## OH-terminated α-cristobalite SiO$_{2}$(101), 4.9 single SiOH/nm², reaction O-H* + Si(nPr)Cl3 → O-Si(nPr)Cl2* + HCl (first ligand exchange), in-plane supercell area 1.63 nm²
rev-vdW-DF2//r2SCAN+rVV10 results
remark: not checked against measurements
precursor-state adsorption energy before reaction (negative = bound): -0.54 eV
energy of the separated products relative to the separated reactants: -0.42 eV
energy of reaction from isolated reactants to isolated products, at the best site identified: -0.56 eV
reaction energy to the adsorbed product state, referenced to the separated reactants, before desorption: -0.88 eV
energy needed to release the adsorbed product into the gas phase: 0.47 eV

## Si(100)-(2×1) slab fully Cl-capped at the dimers, one Cl per dimer atom, etch step (*Si)2SiCl2 + HCl(g) → (*Si)SiCl3 + *SiH (HCl breaking the Si-Si back bond; once the site has reacted with 1 Cl2), 1.18 nm² slab cell
RPBE//r2SCAN+rVV10 results
remark: not checked against measurements; includes the strain of a crowded layer
adsorption energy of the unreacted molecule (negative = exothermic): 0.08 eV
reaction energy referenced to the separated reactants: -0.37 eV

## Si0.5Ge0.5(100)-(2×1), with one F on each dimer atom, etch step (*Ge)2(*SiF)GeF + HF(g) → (*Ge)(*SiF)GeF2 + *GeH (HF breaking the Ge-Ge back bond), 1.22 nm² cell
ωB97M-V//r2SCAN+rVV10 results
remark: not checked against measurements; one random arrangement of the alloy
adsorption energy of the unreacted molecule (negative = exothermic): -0.56 eV
reaction energy referenced to the separated reactants: 0.10 eV